DFT results

1. PbGa2O4 (space group Ama2), temperature: 200: r2SCAN meta-GGA lattice thermal conductivity in its best direction at 200 K by the Boltzmann equation in r2SCAN 1.73 W/(m K), lattice thermal conductivity in its worst direction at 200 K by the Boltzmann equation in r2SCAN 1.39 W/(m K), ratio of the best direction's lattice thermal conductivity to the worst's at 200 K by the Boltzmann equation in r2SCAN 1.25, mean lattice thermal conductivity with one isotope of each element at 200 K by the Boltzmann equation in r2SCAN 1.56 W/(m K), mean width of the phonons, as a share of their frequency, at 200 K by the Boltzmann equation in r2SCAN 3.2 %, share of the lattice thermal conductivity that is tunnelling between modes at 200 K by the Boltzmann equation in r2SCAN 15 %